Calculated properties

We ran PBEsol on TiMo$_3$Al$_2$C$_2$ [P3m1] and found that its a-axis length is 3.002 Å and its unit-cell parameter c is 13.43 Å.
We ran PBE on the (0001) surface of Au$_2$Cu [P-3m1] (19.9 Å film) and found that its electronic density of states near the Fermi level (within about 0.2 eV) is 0.292 states/eV per atom.
When a neutral Si vacancy (site 1 of 2) in ZrSi5N8 [I-4] (28-atom cell, from the pure elements) is calculated with TPSS (remark: doubtful: it includes the strain energy of another functional's geometry), the defect formation energy is 7.38 eV.
When TiMoSi4 [F222] is calculated with AM05 (remark: doubtful: it includes the strain energy of another functional's geometry), the formation energy is -0.65 eV atom⁻¹.
When the (010) surface of In$_2$GaAlAs$_4$ [Cm] (10.4 Å film) is calculated with PBEsol, the surface energy γ is 0.62 J m-2.
We ran PBE on Ir$_3$Rh [I4/mmm] and found that its calculated bandgap energy is 0.00 eV.
When Ga$_2$AlAs$_3$ [P3m1] is calculated with HSE06, the calculated bandgap energy is 1.61 eV.
We ran r2SCAN on the (11-20) surface of InGa3Sb4 [R3m] (11.2 Å film) (remark: doubtful: it includes the strain energy of another functional's geometry) and found that its surface energy γ is 0.48 J m-2.
When the (11-20) surface of Mg2CdZnO4 [P3m1] (8.4 Å film) is calculated with PBE, the surface energy γ is 0.92 J m-2.
We ran r2SCAN on Au$_2$Pb [C2/m] (under +2.4% of biaxial strain in the (110) plane) and found that its calculated HOMO-LUMO energy gap ΔE$_{HL}$ is 0.000 eV.
We ran r2SCAN on Pb replacing In in Sr$_2$Pd$_2$In [C2/c] (25% Pb) and found that its a-axis length is 10.49 Å, its unit-cell parameter b is 6.038 Å, its unit-cell parameter c is 8.401 Å, its mean dopant-site bond length (CN = 4) is 2.849 Å and its per-atom volume change ΔV/V$_0$ is 0.665 %.
When the (001) surface of arsenopyrite (FeAsS) (10.5 Å film) is calculated with LDA (remark: doubtful), the surface energy γ is 1.49 J m-2.